DFT results

| Formula | Space group | System | Theory | Remark | Result |
|---|---|---|---|---|---|
| Ti4C2PSe | #187 | neutral C-site vacancy, 32-site supercell | r2SCAN+SOC | - | electronic density of states near the Fermi level (within about 0.4 eV) 0.439 states/eV per atom |
| Y2Pt4NiGa3 | #21 | Si-for-Ga substitution (8-fold site), 1 in every 9 substituted | PBEsol | - | electronic density of states near the Fermi level (within about 0.4 eV) 0.560 states/eV per atom |
| Ti3Mo2Pt | #123 | - | LDA | - | electronic density of states near the Fermi level (within about 0.2 eV) 0.962 states/eV per atom |
| YAu3 | #59 | - | r2SCAN+SOC | - | electronic density of states near the Fermi level (within about 0.4 eV) 0.346 states/eV per atom |
| Ta3RuSe8 | Cm | Bi substituting for Se (site 3 of 4), 1 in 16 | r2SCAN | doubtful: the cells may differ in a second way, such as a distortion that only some of them made, so their differences needn't come from the stated change | electronic density of states near the Fermi level (within about 0.4 eV) 0.353 states/eV per atom |
| manganese aluminum | #221 | - | PBEsol+DMFT | - | largest long-lived d-shell local moment in the paramagnetic state 2.487 μ_B; largest instantaneous d-shell moment m_inst 2.916 μ_B |
| Hf2TiInN | P4/mmm | neutral Ti vacancy, 30-atom cell, from the pure elements | HSE06 | doubtful: it includes the strain energy of another functional's geometry | defect formation energy 2.02 eV |
| Li3ScB2O6 | #14 | - | r2SCAN | - | lattice parameter along the a axis 4.764 Å; lattice parameter b 5.927 Å; unit cell dimension c 9.383 Å |